Calculated properties

compound, space group, method, "E_mix (ref. In2AlPAs2 and In2AlPSb2, both Pm) [meV/atom]"
monoclinic In2AlPSbAs, Pm, PBEsol, 3.950